NbZr₃C₂N₂ (R3̄m, rhombohedral), (112̄0) facet, film 8.1 angstroms in thickness by r2SCAN -> N(E) within ~0.2 eV of E_F 0.367 states/eV per atom
SrRuSi3 (I4mm), (100) surface, 4.2 Å film by r2SCAN+SOC -> N(E) within ~0.2 eV of E_F 0.631 states/eV per atom
GaPtZr₄ (I422, tetragonal), (100) facet, film 13.3 angstroms in thickness by mBEEF -> N(E) within ~0.2 eV of E_F 1.119 states/eV per atom
NiCu2Sn4 (C2/m), (010) surface, 10.3 Å film by HSE06 -> N(E) within ~0.2 eV of E_F 0.305 states/eV per atom